DFT results

Calculations on an antimony dopant on a bismuth site in orthorhombic Cs4Au2AsBi (space group Amm2) (on 1 of 4 sublattice sites) with DFT (PBEsol) yield a substitutional energy of -0.31 eV.